First-principles data

According to r2SCAN, AlGa$_2$InN$_2$P$_2$ (space group Pm) has a volume of 16.4 Å3/atom.